{"formula": "Mg2Sc2Ag3 (0001) surface", "sg": "R-3m, no. 166", "case": "21.3-Å-thick slab", "xc": "r²SCAN", "surface energy [J/m2]": 0.83}
{"formula": "GeSSe", "sg": "P21/c", "case": "sheet, 2 layers", "xc": "r²SCAN+rVV10", "ionization potential [eV]": 6.28}
{"formula": "Sr2GeAsSb", "sg": "P-1, no. 2", "case": "substitutional Au impurity at the Ge site, on 1 of 6 sublattice sites", "xc": "SG4", "density of states within about 0.4 eV of the Fermi level [states/eV per atom]": 0.224}
{"formula": "Ti5Se4", "sg": "I4/m", "xc": "r²SCAN", "density of states within about 0.2 eV of the Fermi level [states/eV per atom]": 0.718}
{"formula": "LiAgCl2", "sg": "P-4m2, no. 115", "case": "neutral Cl vacancy, 32-site supercell, all Δμ = 0 relative to the elemental phases", "xc": "MACE-MPA-0 (machine-learned potential)", "formation energy [eV]": 2.86}
{"formula": "LaZnAl", "sg": "P4/nmm, no. 129", "case": "substitutional Y impurity at the La site, 25% Y substitution", "xc": "HSE", "density of states within about 0.4 eV of the Fermi level [states/eV per atom]": 0.646}
{"formula": "Pt2Se3Te", "case": "neutral Pt vacancy (next to 5 Se and 1 Te) in a sheet, 24 atoms per supercell", "xc": "HSE06+D3(BJ)", "theoretical widest gap near the Fermi level [eV]": 0.203, "theoretical gap between filled and empty levels [eV]": 0.000}
{"formula": "Ru5Ni2 (10-11) surface", "sg": "R-3m, no. 166", "case": "11.4-Å-thick slab", "xc": "r²SCAN", "mean distance to the nearest neighbour [Å]": 2.520, "distance between the film's outermost nuclei [Å]": 10.41, "shortest distance between two atoms [Å]": 2.410}
{"formula": "Hf3RhCu2", "sg": "P4/mmm, no. 123", "xc": "mBEEF", "remark": "doubtful: it includes the strain energy of another functional's geometry", "formation energy [eV/atom]": -0.40}
{"formula": "BaAg2Sb2 (110) surface", "sg": "P4/nmm, no. 129", "case": "7.2-Å-thick slab", "xc": "GGA-PBEsol", "density of states within about 0.2 eV of the Fermi level [states/eV per atom]": 0.532}
{"formula": "Fe5Co (11-20) surface", "sg": "P-3m1, no. 164", "case": "5.9-Å-thick slab", "xc": "HSE", "remark": "doubtful: it includes the strain energy of another functional's geometry", "surface energy [J/m2]": 2.20}
{"formula": "LiH2SeI", "sg": "Pmma, no. 51", "case": "substitutional As impurity at the Se site, on 1 of 8 sublattice sites", "xc": "vdW-DF2", "remark": "doubtful: it includes the strain energy of another functional's geometry", "substitution energy [eV]": 1.17}
{"formula": "molybdenum(IV) telluride", "case": "substitutional Al impurity at the Mo site in a sheet, 11.1% Al substitution", "xc": "PBEsol+DMFT", "largest lasting moment of a d shell in the paramagnet [μB]": 0.275, "largest instantaneous moment of a d shell [μB]": 1.813}
{"formula": "Mn4AlSnC2", "sg": "P-6m2, no. 187", "xc": "r²SCAN", "remark": "not the ground state", "lattice constant a [Å]": 2.969, "lattice constant c [Å]": 12.96}
{"formula": "G-phase Ti6Ni7Al16", "case": "neutral Ni vacancy (site 2 of 2), 29 atoms per supercell", "xc": "HSE", "density of states within about 0.4 eV of the Fermi level [states/eV per atom]": 0.296}
{"formula": "YCd7Se8", "sg": "Fmm2, no. 42", "case": "closely spaced impurity pair", "xc": "r²SCAN", "shortest distance between the two Y atoms [Å]": 4.145}